Calculated properties

DFT-r2SCAN predicts that a Ga atom (bonded to 4 O at 1.84 to 1.87 Å) in low-density amorphous InGaZnO4 (5.53 g/cm³) (no defects, quench #2) (remark: such values missed their lab check; a learned potential made the glass) has a C_Q(⁷¹Ga) of -10.0 MHz and a quadrupole asymmetry parameter η of 0.50.